Computed values

crystal & system & functional & remark & log10 of the uptake rate on Cu(111) over that on SiO2 (150 °C) \\
\hline
clean Cu(111) surface versus an a-SiO2 surface with 4.1 OH groups per nm² & initial uptake of isopropoxodimethylaluminium after the inhibitor (dimethylamino)trimethylsilane (100 Pa; a layer with a one-molecule gap in each cell wherever it stays), at 10 Pa precursor & transition-state theory on rev-vdW-DF2//r2SCAN+rVV10 (no better than guessing on published processes) & this method missed its lab check on sticking probabilities; first steps on ideal surfaces, not a film's selectivity; one patch of a glass that a learned potential made; the reference surface relaxed to a lower form; the slab has a lower form; this approach missed its lab check on selectivity; uptake on Cu(111) may be too high; uptake on SiO2 is rough & 1.0 \\